the (100) Cu2Sb-type manganese aluminum germanide surface (3.8 Å film) was studied in DFT-LDA, where its total magnetic moment per atom equals 1.1 μB per atom.